Formula & Method & Anodic limit vs. Li [V] & Reductive stability limit versus lithium metal [V] & Li capacity of the first oxidation step [mAh/g] & Specific capacity for the first step of reduction by lithium [mAh/g] \\
\hline
γ-lithium metaborate & r²SCAN & 3.67 & 1.09 & 308 & 507 \\